Calculated properties

Compound, Space group, Functional, Remark, Magnetic moment [μB per atom]
IrNiBa, "Imma, #74", r2SCAN, -, 0.10
Hg2CdSe2S, Cmc21, HSE06+D3, -, 0.00
InHf, "Cmcm, #63", r2SCAN, -, 0.00
V4Ca4Na5O17, "I-4, #82", r2SCAN+U, the magnetic order is undecided, 0.03
Zr3Ta8C7, P-3m1, PBEsol, -, 0.00
Mg3VS4, P-3m1, r2SCAN+rVV10, the magnetic order is undecided, 0.12
ScH2Br, "P2_1/c, #14", r2SCAN, -, 0.00
KU2Pt4, Immm, r2SCAN, -, 0.00